First-principles data

LAK on r2SCAN geometries predicts that an In atom (bonded to 6 O; 2.54 Å from the defect) at interstitial H (charge +1; as a hydroxyl; nearest metals Zn at 2.3 Å, Zn at 2.4 Å, Zn at 2.5 Å, In at 2.5 Å and In at 2.7 Å) in amorphous-phase InGaZnO4 (remark: such values missed their lab check, which had only other elements; a learned potential made the glass) has a ¹¹⁵In C_Q of 147 MHz.

LAK on r2SCAN geometries predicts that an In atom (bonded to 5 O; 2.49 Å from the defect) at an O vacancy (charge 0; the missing O was bonded to 2 In and 2 Ga; nearest metals Ga at 1.5 Å, Ga at 1.9 Å, In at 2.4 Å, In at 2.5 Å and Zn at 3.5 Å) in amorphous multicomponent oxide with In, Ga and Zn cations in a mole ratio of 4:2:3 (remark: such values missed their lab check, which had only other elements; a learned potential made the glass; it may ionize in a larger cell; the sign means little, as η is near 1) has a ¹¹⁵In C_Q of 99 MHz.

HSE06 on r2SCAN geometries gives an In atom (bonded to 5 O; 3.72 Å from the defect) at an O vacancy (charge 0; the missing O was bonded to 2 In and 1 Ga; nearest metals Ga at 1.6 Å, In at 1.9 Å, In at 2.6 Å, Zn at 2.7 Å and Zn at 2.9 Å) in amorphous In-Ga-Zn oxide (In:Ga:Zn = 2:1:1) (remark: such values missed their lab check, which had only other elements; a learned potential made the glass) a ¹¹⁵In C_Q of -279 MHz.

r2SCAN gives an In atom (bonded to 6 O; to 5 O without the defect; 2.65 Å from the defect) at interstitial H (charge +1; as a hydroxyl; nearest metals In at 2.5 Å, In at 2.7 Å, In at 2.8 Å, In at 2.8 Å and In at 2.9 Å) in a-In-Zn-O (cation ratio In:Zn = 5:1) (remark: such values missed their lab check, which had only other elements; a learned potential made the glass) a ¹¹⁵In C_Q of -294 MHz and a η (EFG) of 0.44.

LAK on r2SCAN geometries gives an In atom (bonded to 5 O; 3.90 Å from the defect) at an O vacancy holding two H (charge +2; as one H on metal and a hydroxyl; the missing O was bonded to 2 In and 2 Zn; nearest metals In at 2.0 Å, Zn at 2.2 Å, In at 2.4 Å, Zn at 2.7 Å and Zn at 3.1 Å) in amorphous multicomponent oxide with In, Ga and Zn cations in a mole ratio of 3:1:1 (remark: such values missed their lab check, which had only other elements; a learned potential made the glass) a ¹¹⁵In C_Q of 291 MHz.

r2SCAN gives an In atom (bonded to 5 O; 3.60 Å from the defect) at an O vacancy (charge 0; the missing O was bonded to 3 In; nearest metals In at 1.4 Å, In at 2.1 Å, In at 2.2 Å, In at 3.2 Å and In at 3.6 Å) in amorphous In-Ga-Zn oxide (In:Ga:Zn = 10:1:1) (remark: such values missed their lab check, which had only other elements; a learned potential made the glass) a ¹¹⁵In C_Q of -256 MHz and a η (EFG) of 0.81.

r2SCAN with semicore states predicts that an In atom (bonded to 5 O at 2.09 to 2.19 Å) in amorphous multicomponent oxide with In, Ga and Zn cations in a mole ratio of 3:1:2 (melt-quench model no. 7, without defects) (remark: such values missed their lab check, which had only other elements; a learned potential made the glass) has a ¹¹⁵In C_Q of -191 MHz.

LAK on r2SCAN geometries gives an In atom (bonded to 5 O; 3.78 Å from the defect) at an O vacancy (charge +2; the missing O was bonded to 1 In, 1 Ga and 2 Zn; nearest metals Zn at 2.4 Å, In at 2.5 Å, Zn at 2.7 Å, Zn at 2.9 Å and Ga at 3.0 Å) in amorphous multicomponent oxide with In, Ga and Zn cations in a mole ratio of 1:1:2 (remark: such values missed their lab check, which had only other elements; a learned potential made the glass; includes a lasting rearrangement of the glass; the sign means little, as η is near 1) a ¹¹⁵In C_Q of 336 MHz.